Calculated properties

| formula | symmetry | theory | mean atomic volume [Å^3/atom] |
|---|---|---|---|
| EuGa2H8 | #12 | DFT-r2SCAN | 12.4 |
| Co3F12K4 | #12 | r2SCAN+U | 13.6 |